First-principles data

formula, space group, case, experiment, functional, remark, result
Sc2O3, R-3c, "temperature: 300, grain: 20", "Sc2O3 (Ia-3): thermal conductivity 18 W/(m K) (single crystal, undoped)", Boltzmann equation in r²SCAN, -, "mean lattice thermal conductivity at 300 K by the Boltzmann equation in r2SCAN 15.79 W/(m K); lattice thermal conductivity in its worst direction at 300 K by the Boltzmann equation in r2SCAN 15.72 W/(m K); ratio of the best direction's lattice thermal conductivity to the worst's at 300 K by the Boltzmann equation in r2SCAN 1.01; mean width of the phonons, as a share of their frequency, at 300 K by the Boltzmann equation in r2SCAN 1.38 %; share of the lattice thermal conductivity that is tunnelling between modes at 300 K by the Boltzmann equation in r2SCAN 2.99 %; mean lattice thermal conductivity in r2SCAN at 300 K in grains of 20 nm 5.9 W/(m K)"
ZnGeN₂, #122, "temperature: 300, grain: 20", -, Boltzmann equation in r²SCAN, -, "mean lattice thermal conductivity at 300 K by the Boltzmann equation in r2SCAN 64.12 W/(m K); lattice thermal conductivity in its worst direction at 300 K by the Boltzmann equation in r2SCAN 61.54 W/(m K); ratio of the best direction's lattice thermal conductivity to the worst's at 300 K by the Boltzmann equation in r2SCAN 1.13; mean width of the phonons, as a share of their frequency, at 300 K by the Boltzmann equation in r2SCAN 0.65 %; share of the lattice thermal conductivity that is tunnelling between modes at 300 K by the Boltzmann equation in r2SCAN 0.51 %; mean lattice thermal conductivity in r2SCAN at 300 K in grains of 20 nm 8.2 W/(m K)"
Ag₃TaTe₄, #215, temperature: 300, -, Boltzmann equation in r²SCAN+rVV10, -, "mean lattice thermal conductivity at 300 K by the Boltzmann equation in r2SCAN 2.17 W/(m K); lattice thermal conductivity in its worst direction at 300 K by the Boltzmann equation in r2SCAN 2.17 W/(m K); ratio of the best direction's lattice thermal conductivity to the worst's at 300 K by the Boltzmann equation in r2SCAN 1.00; mean width of the phonons, as a share of their frequency, at 300 K by the Boltzmann equation in r2SCAN 2.10 %; share of the lattice thermal conductivity that is tunnelling between modes at 300 K by the Boltzmann equation in r2SCAN 2.00 %"
Hg₂CdZnTe₄, #111, temperature: 300, -, Boltzmann equation in r²SCAN+rVV10, -, "mean lattice thermal conductivity at 300 K by the Boltzmann equation in r2SCAN 0.88 W/(m K); lattice thermal conductivity in its worst direction at 300 K by the Boltzmann equation in r2SCAN 0.65 W/(m K); ratio of the best direction's lattice thermal conductivity to the worst's at 300 K by the Boltzmann equation in r2SCAN 1.53; mean width of the phonons, as a share of their frequency, in r2SCAN with dispersion forces at 300 K 5.5 %; share of the lattice thermal conductivity that is tunnelling between modes at 300 K by the Boltzmann equation in r2SCAN 10.48 %"
LaGaTeO₆, #149, temperature: 300, -, Boltzmann equation in r²SCAN, -, "mean lattice thermal conductivity at 300 K by the Boltzmann equation in r2SCAN 7.18 W/(m K); lattice thermal conductivity in r2SCAN at 300 K in the worst direction 6.50 W/(m K); ratio of the best direction's lattice thermal conductivity to the worst's at 300 K by the Boltzmann equation in r2SCAN 1.16; mean width of the phonons, as a share of their frequency, at 300 K by the Boltzmann equation in r2SCAN 1.49 %; share of the lattice thermal conductivity that is tunnelling between modes at 300 K by the Boltzmann equation in r2SCAN 3.11 %"
CaI₂, #164, temperature: 300, -, Boltzmann equation in r²SCAN+rVV10, -, "mean lattice thermal conductivity at 300 K by the Boltzmann equation in r2SCAN 2.25 W/(m K); lattice thermal conductivity in its worst direction at 300 K by the Boltzmann equation in r2SCAN 0.71 W/(m K); ratio of the lattice thermal conductivity in r2SCAN with dispersion forces at 300 K in the best direction to that in the worst 4.2; mean width of the phonons, as a share of their frequency, in r2SCAN with dispersion forces at 300 K 1.8 %; share of the lattice thermal conductivity that is tunnelling between modes at 300 K by the Boltzmann equation in r2SCAN 2.00 %"
Al₄BiSb₃, #160, temperature: 300, -, Boltzmann equation in r²SCAN, -, "mean lattice thermal conductivity at 300 K by the Boltzmann equation in r2SCAN 28.10 W/(m K); lattice thermal conductivity in r2SCAN at 300 K in the worst direction 17.82 W/(m K); ratio of the lattice thermal conductivity in r2SCAN at 300 K in the best direction to that in the worst 1.9; mean width of the phonons, as a share of their frequency, in r2SCAN at 300 K 0.2 %; share of the lattice thermal conductivity that is tunnelling between modes at 300 K by the Boltzmann equation in r2SCAN 0.57 %"
SrCoN, #123, temperature: 300, -, Boltzmann equation in r²SCAN, without scattering by electrons or spins, mean lattice thermal conductivity at 300 K by the Boltzmann equation in r2SCAN 41.44 W/(m K); lattice thermal conductivity in r2SCAN at 300 K in the worst direction 16.69 W/(m K); ratio of the lattice thermal conductivity in r2SCAN at 300 K in the best direction to that in the worst 5.4
AgCu₂Sc₃Se₆, #157, temperature: 300, -, Boltzmann equation in r²SCAN, -, "mean lattice thermal conductivity at 300 K by the Boltzmann equation in r2SCAN 0.87 W/(m K); lattice thermal conductivity in its worst direction at 300 K by the Boltzmann equation in r2SCAN 0.72 W/(m K); ratio of the best direction's lattice thermal conductivity to the worst's at 300 K by the Boltzmann equation in r2SCAN 1.32; mean width of the phonons, as a share of their frequency, at 300 K by the Boltzmann equation in r2SCAN 7.00 %; share of the lattice thermal conductivity that is tunnelling between modes at 300 K by the Boltzmann equation in r2SCAN 28.00 %"
KNaAl₂Sb₈, #31, temperature: 300, -, Boltzmann equation in r²SCAN+rVV10, -, "mean lattice thermal conductivity at 300 K by the Boltzmann equation in r2SCAN 0.88 W/(m K); lattice thermal conductivity in its worst direction at 300 K by the Boltzmann equation in r2SCAN 0.44 W/(m K); ratio of the best direction's lattice thermal conductivity to the worst's at 300 K by the Boltzmann equation in r2SCAN 3.89; mean width of the phonons, as a share of their frequency, at 300 K by the Boltzmann equation in r2SCAN 2.91 %; share of the lattice thermal conductivity that is tunnelling between modes at 300 K by the Boltzmann equation in r2SCAN 11.35 %"
CuPdSe₂Cl, #62, temperature: 300, -, Boltzmann equation in r²SCAN+rVV10, -, "mean lattice thermal conductivity at 300 K by the Boltzmann equation in r2SCAN 4.22 W/(m K); lattice thermal conductivity in its worst direction at 300 K by the Boltzmann equation in r2SCAN 3.02 W/(m K); ratio of the best direction's lattice thermal conductivity to the worst's at 300 K by the Boltzmann equation in r2SCAN 1.61; mean width of the phonons, as a share of their frequency, at 300 K by the Boltzmann equation in r2SCAN 2.06 %; share of the lattice thermal conductivity that is tunnelling between modes at 300 K by the Boltzmann equation in r2SCAN 3.97 %"
AlSi₃C₃N, #156, "temperature: 300, grain: 20", -, Boltzmann equation in r²SCAN, -, "mean lattice thermal conductivity at 300 K by the Boltzmann equation in r2SCAN 306.50 W/(m K); lattice thermal conductivity in its worst direction at 300 K by the Boltzmann equation in r2SCAN 226.19 W/(m K); ratio of the best direction's lattice thermal conductivity to the worst's at 300 K by the Boltzmann equation in r2SCAN 1.53; mean width of the phonons, as a share of their frequency, at 300 K by the Boltzmann equation in r2SCAN 0.15 %; share of the lattice thermal conductivity that is tunnelling between modes at 300 K by the Boltzmann equation in r2SCAN 0.04 %; mean lattice thermal conductivity in r2SCAN at 300 K in grains of 20 nm 28.6 W/(m K)"
BeAl₂O₄, #227, temperature: 300, "BeAl2O4 (Pnma): thermal conductivity 23 W/(m K) (single crystal, undoped)", Boltzmann equation in r²SCAN, -, "mean lattice thermal conductivity at 300 K by the Boltzmann equation in r2SCAN 35.06 W/(m K); lattice thermal conductivity in r2SCAN at 300 K in the worst direction 35.1 W/(m K); ratio of the best direction's lattice thermal conductivity to the worst's at 300 K by the Boltzmann equation in r2SCAN 1.00; mean width of the phonons, as a share of their frequency, at 300 K by the Boltzmann equation in r2SCAN 0.54 %; share of the lattice thermal conductivity that is tunnelling between modes at 300 K by the Boltzmann equation in r2SCAN 2.57 %"
Li₂AgTaTe₄, #111, temperature: 300, -, Boltzmann equation in r²SCAN, -, "mean lattice thermal conductivity at 300 K by the Boltzmann equation in r2SCAN 1.85 W/(m K); lattice thermal conductivity in its worst direction at 300 K by the Boltzmann equation in r2SCAN 1.32 W/(m K); ratio of the best direction's lattice thermal conductivity to the worst's at 300 K by the Boltzmann equation in r2SCAN 2.18; mean width of the phonons, as a share of their frequency, in r2SCAN at 300 K 3.3 %; share of the lattice thermal conductivity that is tunnelling between modes at 300 K by the Boltzmann equation in r2SCAN 2.41 %"
ZnGa₁₂O₁₉, #148, temperature: 300, -, Boltzmann equation in r²SCAN, -, "mean lattice thermal conductivity at 300 K by the Boltzmann equation in r2SCAN 7.02 W/(m K); lattice thermal conductivity in r2SCAN at 300 K in the worst direction 6.90 W/(m K); ratio of the best direction's lattice thermal conductivity to the worst's at 300 K by the Boltzmann equation in r2SCAN 1.06; mean width of the phonons, as a share of their frequency, at 300 K by the Boltzmann equation in r2SCAN 1.78 %; share of the lattice thermal conductivity that is tunnelling between modes at 300 K by the Boltzmann equation in r2SCAN 10.03 %"
spinel MgRh₂O₄, #227, temperature: 300, -, Boltzmann equation in r²SCAN, -, "mean lattice thermal conductivity at 300 K by the Boltzmann equation in r2SCAN 55.40 W/(m K); lattice thermal conductivity in its worst direction at 300 K by the Boltzmann equation in r2SCAN 55.40 W/(m K); ratio of the best direction's lattice thermal conductivity to the worst's at 300 K by the Boltzmann equation in r2SCAN 1.00; mean width of the phonons, as a share of their frequency, at 300 K by the Boltzmann equation in r2SCAN 0.46 %; share of the lattice thermal conductivity that is tunnelling between modes at 300 K by the Boltzmann equation in r2SCAN 0.69 %"
AgB3O5, Pna21, temperature: 300, -, Boltzmann equation in r²SCAN, relaxed again to a c axis 6% shorter than its try's, "mean lattice thermal conductivity at 300 K by the Boltzmann equation in r2SCAN 1.72 W/(m K); lattice thermal conductivity in its worst direction at 300 K by the Boltzmann equation in r2SCAN 1.41 W/(m K); ratio of the best direction's lattice thermal conductivity to the worst's at 300 K by the Boltzmann equation in r2SCAN 1.64; mean width of the phonons, as a share of their frequency, in r2SCAN at 300 K 2.7 %; share of the lattice thermal conductivity that is tunnelling between modes in r2SCAN at 300 K 27 %"
HfSeS₂, #11, temperature: 300, -, Boltzmann equation in r²SCAN+rVV10, -, "mean lattice thermal conductivity at 300 K by the Boltzmann equation in r2SCAN 10.39 W/(m K); lattice thermal conductivity in r2SCAN with dispersion forces at 300 K in the worst direction 1.47 W/(m K); ratio of the best direction's lattice thermal conductivity to the worst's at 300 K by the Boltzmann equation in r2SCAN 14.31; mean width of the phonons, as a share of their frequency, in r2SCAN with dispersion forces at 300 K 1.0 %; share of the lattice thermal conductivity that is tunnelling between modes at 300 K by the Boltzmann equation in r2SCAN 1.00 %"
ZnBeS₂, #122, temperature: 300, -, Boltzmann equation in r²SCAN, -, "mean lattice thermal conductivity at 300 K by the Boltzmann equation in r2SCAN 21.14 W/(m K); lattice thermal conductivity in r2SCAN at 300 K in the worst direction 21.0 W/(m K); ratio of the best direction's lattice thermal conductivity to the worst's at 300 K by the Boltzmann equation in r2SCAN 1.01; mean width of the phonons, as a share of their frequency, at 300 K by the Boltzmann equation in r2SCAN 0.60 %; share of the lattice thermal conductivity that is tunnelling between modes at 300 K by the Boltzmann equation in r2SCAN 1.00 %"
CuAuWTe₄, #23, temperature: 300, -, Boltzmann equation in r²SCAN+rVV10, -, "mean lattice thermal conductivity at 300 K by the Boltzmann equation in r2SCAN 2.49 W/(m K); lattice thermal conductivity in its worst direction at 300 K by the Boltzmann equation in r2SCAN 0.98 W/(m K); ratio of the best direction's lattice thermal conductivity to the worst's at 300 K by the Boltzmann equation in r2SCAN 3.43; mean width of the phonons, as a share of their frequency, at 300 K by the Boltzmann equation in r2SCAN 1.50 %; share of the lattice thermal conductivity that is tunnelling between modes at 300 K by the Boltzmann equation in r2SCAN 1.46 %"
Au₃TaTe₄, #215, temperature: 300, -, Boltzmann equation in r²SCAN+rVV10, -, "mean lattice thermal conductivity at 300 K by the Boltzmann equation in r2SCAN 1.84 W/(m K); lattice thermal conductivity in its worst direction at 300 K by the Boltzmann equation in r2SCAN 1.84 W/(m K); ratio of the best direction's lattice thermal conductivity to the worst's at 300 K by the Boltzmann equation in r2SCAN 1.00; mean width of the phonons, as a share of their frequency, at 300 K by the Boltzmann equation in r2SCAN 2.94 %; share of the lattice thermal conductivity that is tunnelling between modes at 300 K by the Boltzmann equation in r2SCAN 2.63 %"
Al₈C₅S₂, #164, temperature: 300, -, Boltzmann equation in r²SCAN+rVV10, -, "mean lattice thermal conductivity at 300 K by the Boltzmann equation in r2SCAN 22.17 W/(m K); lattice thermal conductivity in its worst direction at 300 K by the Boltzmann equation in r2SCAN 2.65 W/(m K); ratio of the best direction's lattice thermal conductivity to the worst's at 300 K by the Boltzmann equation in r2SCAN 12.07; mean width of the phonons, as a share of their frequency, at 300 K by the Boltzmann equation in r2SCAN 1.12 %; share of the lattice thermal conductivity that is tunnelling between modes at 300 K by the Boltzmann equation in r2SCAN 1.28 %"
WSeS, P-6m2, temperature: 300, -, Boltzmann equation in r²SCAN+rVV10, -, "mean lattice thermal conductivity at 300 K by the Boltzmann equation in r2SCAN 76.98 W/(m K); mean width of the phonons, as a share of their frequency, in r2SCAN with dispersion forces at 300 K 0.2 %; share of the lattice thermal conductivity that is tunnelling between modes at 300 K by the Boltzmann equation in r2SCAN 0.00 %"
Ba2AlTaO6, Fm-3m, temperature: 300, -, Boltzmann equation in r²SCAN, -, "mean lattice thermal conductivity at 300 K by the Boltzmann equation in r2SCAN 8.93 W/(m K); lattice thermal conductivity in r2SCAN at 300 K in the worst direction 8.90 W/(m K); ratio of the best direction's lattice thermal conductivity to the worst's at 300 K by the Boltzmann equation in r2SCAN 1.00; mean width of the phonons, as a share of their frequency, at 300 K by the Boltzmann equation in r2SCAN 1.72 %; share of the lattice thermal conductivity that is tunnelling between modes at 300 K by the Boltzmann equation in r2SCAN 4.17 %"